* Zn14AgHf [Amm2, no. 38], neutral Ag on the Zn site (Ag_Zn) (next to 11 Zn), 32-atom supercell, referenced to the pure elements: DFT-HSE06 (remark: doubtful: it includes the strain energy of another functional's geometry) defect formation enthalpy ΔH_f -0.1 eV
* Cd6K3Rb3As4P2 [C2/m, no. 12]: DFT-HSE06 theoretical band gap 0.6 eV
* ordered Zr0.6Ti0.4N [C2/m, no. 12]: optPBE-vdW density of states within about 0.4 eV of the Fermi energy 0.392 states/eV per atom
* thallium gallium diselenide [I4/mcm, no. 140]: WC theoretical lowest direct bandgap 0.378 eV